Crystal; Case; Functional; Bader charge of Hf (average) [e]
polar Pca2₁ Hf0.5Zr0.5O2 containing Sr on 6.25% of cation sites together with compensating O-site vacancies on 3.12% of O sites; (111) film at +2% biaxial strain, one quasi-random Hf15Zr15Sr2O62 cell; r2SCAN+rVV10; 2.73